## gas-phase dissociative electron attachment e⁻ + MoCpMe(CO) → MoCpMe⁻ + CO
B2GP-PLYP-D3(BJ)//ωB97X-D3(BJ) results
remark: not checked against measurements; a ground state's spin is unsure
thermochemical threshold at 0 K: 1.02 eV

## dissociative electron ionisation of isolated MnCl(CO) (products: MnCl, CO⁺, 2 e⁻)
B2GP-PLYP-D3(BJ)//ωB97X-D3(BJ) results
remark: not checked against measurements; spin-contaminated
thermochemical threshold at 0 K: 14.32 eV

## CN on the (110) surface of molybdenum
r2SCAN+rVV10//rev-vdW-DF2 results
remark: the same calculation in rev-vdW-DF2 missed its lab check
formation energy referenced to gas-phase CH₄, NH₃ and H₂: 0.56 eV

## rutile germanium dioxide, nitrogen substitutional on oxygen (N_O), charge 0, spin 1/2, about C2v symmetry
PBEsol on HSE06 geometries results
sum of Ge atomic spin populations: -0.02 electrons
sum of N atomic spin populations: 0.79 electrons
sum of O atomic spin populations: 0.23 electrons